reaction SnClI2⁺(g) → SnClI⁺(g) + I(g) | ωB97M-V//ωB97X-D3(BJ) (remark: not checked against measurements) | dissociation energy D_0 2.02 eV
wurtzite AlN with 8.33% La on the cation sublattice, the La atoms filling neighboring basal planes in turn, no applied stress, Al44La4N48 supercell, polarity inversion in 48 f.u. via the lowest-energy unconstrained route found | GGA-PBEsol (remark: not checked against measurements) | ΔEsw (switching barrier) 70.1 meV per formula unit
alpha-Al2O3 (space group R-3c), C on Al's site next to C on O's site, charge +3 | r²SCAN | net atomic charge from Bader analysis for one O atom 2.9 Å from the center of the defect -1.67 e | net atomic charge from Bader analysis for one Al atom 3.0 Å from the center of the defect 2.50 e | net atomic charge from Bader analysis for one O atom 3.1 Å from the center of the defect -1.67 e | net atomic charge from Bader analysis for one Al atom 3.1 Å from the center of the defect 2.49 e | net atomic charge from Bader analysis for one O atom 3.5 Å from the center of the defect -1.68 e | net atomic charge from Bader analysis for one Al atom 3.5 Å from the center of the defect 2.51 e
organosilicate glass (SiCOH) with two methyl groups to three Si (modelled as Si27C18O45H54), reaction Si-O + H2S → Si-SH + H-O of one molecule with one Si-O bond, at one 1.63 Å bond picked for a low transition state, with the attacked Si bonded to 3 O and 1 C, and the leaving O to 2 Si at an angle of 140° to the bond | transition-state theory on r2SCAN+rVV10 (remark: not checked against measurements; the glass is a bond-switching model; may be several orders of magnitude too high; rough, as the saddle's unstable mode wasn't resolved; no tunnelling or back reaction) | log10 of the rate constant in s⁻¹ from the pre-reaction complex at 25 °C -20.0 | log10 per-bond rate (s⁻¹, equilibrated with 1 bar of gas, 25 °C) -20.7
CH2 on Se's site in free-standing monolayer 2H-WSe2 | r2SCAN+rVV10 (remark: a lower bound, as the guest's own compounds aren't counted; not checked against measurements) | charge-neutral formation energy, W-rich limit, C from graphite, H from the H2 molecule 0.93 eV | charge-neutral formation energy, Se-rich limit, C from graphite, H from the H2 molecule 1.74 eV
Ge–Si bond oxidation by peracetic acid in water (Ge(GeH3)2(OH)–SiH3 cluster model of SiGe), 3 additional explicit water molecules, 1 M etchant, stepwise oxidation | ωB97M-V/SMD//B3LYP-D4 (remark: this method missed its lab check; the vibrations don't confirm a saddle) | electronic energy of the first transition state (Si-O bond formation) relative to the separated reactants 6.9 kJ/mol
subsurface interstitial O under the Al-terminated Al3Ta(110) surface, the most weakly bound atom of an adsorbed layer of 10.0 O atoms/nm² (7 per cell), with the others left on the surface, most stable site 2.15 to 5 Å deep | rev-vdW-DF2 (remark: this method missed its lab check on pure metals; reference state: metastable, as a structure with one of the layer's atoms under the surface lies lower) | energy referenced to oxygen adsorbed on the surface 1.80 eV
a free-standing (11-20) film of 10 cation layers cut from wurtzite (P63mc) AlN, with 1 HCl taken up on each face per 27 Å² cell | r2SCAN+rVV10 (remark: not checked against measurements) | ECN of cation layer 1 from each surface, averaged over the two sides 3.4 | ECN of cation layer 2 from each surface, averaged over the two sides 4.0 | ECN of cation layer 3 from each surface, averaged over the two sides 4.0 | ECN of cation layer 4 from each surface, averaged over the two sides 4.0 | ECN of cation layer 5 from each surface, averaged over the two sides 4.0
amorphous MoO3 with 4.1 OH per nm² (a model of molybdenum's native oxide), reaction C3H9OSi* + H2 → C3H10OSi + H* at a full inhibitor layer of (dimethylamino)trimethylsilane (bound by SiMe3(NMe2) + H* → SiC3H9* + C2H7N; 2.7 per nm²), 1.46 nm² cell | ωB97M-V//r2SCAN+rVV10 (remark: r2SCAN+rVV10 missed its lab check on layers' densities and losses; a higher saddle may lie on the way; one patch of a glass that a learned potential made) | apparent activation energy relative to the separated reactants 1.42 eV
germanium (100)-(2×1) surface, dimer dangling bonds each saturated by one H, reaction Ge-H* + SiH3(NiPr2) → Ge-SiH3* + HNiPr2 (ligand exchange on a hydrogen-ended surface), cell cross-section 1.28 nm² parallel to the surface | r2SCAN+rVV10 (remark: not checked against measurements) | ΔE‡ (from the adsorbed state) 0.56 eV | TS energy vs. separated reactants 0.10 eV | barrier for the back reaction of the adsorbed products 0.51 eV | Ea,overall incl. desorption (largest energy increase from any state to a later one) 0.56 eV
the gas-phase dissociation Fe(CO)3(NH3)⁺ → Fe(CO)2(NH3) + CO⁺ | ωB97M-V//ωB97X-D3(BJ) (remark: not checked against measurements; a ground state's spin is unsure; spin-contaminated) | dissociation energy D_0 9.48 eV
N vacancy near the interface of a Si3N4 layer on the polar faces of GaN, interface 2: N-polar GaN(000-1) against Si3N4, site 6.0 Å into GaN with 4 Ga neighbours | HSE (remark: one site in one model; this method missed its lab check) | +1/0 trap level above the valence band edge of amorphous Si3N4 2.79 eV | trap level (+1/0) below EC of a-Si3N4 1.66 eV | energy of the 0/-1 transition level relative to the valence-band edge of GaN 3.11 eV | EC − Et (0/-1, GaN) 0.10 eV | 0/-1 trap level above the valence band edge of amorphous Si3N4 2.86 eV | trap level (0/-1) below EC of a-Si3N4 1.58 eV
Pt2Al3 (space group P-3m1, trigonal) | r2SCAN+SOC (remark: not checked against measurements) | ρλ along the a axis at constant λ 14.6 ×10⁻¹⁶ Ω m² | ρλ along the c axis at constant λ 31.4 ×10⁻¹⁶ Ω m² | direction-averaged ρ₀λ product (constant mean free path approximation) 17.8 ×10⁻¹⁶ Ω m²
Nb–Cs pair (neutral atoms, isolated), state: lowest found, energy reference: free atoms | scalar-relativistic r2SCAN (remark: not checked against measurements) | interaction energy ΔE_int at 2.4 Å 0.109 eV | interaction energy ΔE_int at 2.6 Å -0.633 eV | interaction energy ΔE_int at 2.8 Å -0.938 eV
(212) twin boundary in WSi2 with the C11b structure | r²SCAN | largest interstitial site radius, taken to the nearest atomic centre rather than the atom's surface 2.11 Å
gaseous TiCl3(OCH2CF3)⁺, doublet, rearranged, cation of: trichloro(2,2,2-trifluoroethoxo)titanium | ωB97X-D3(BJ) | shortest Ti–Cl distance 2.123 Å | titanium–oxygen distance 1.740 Å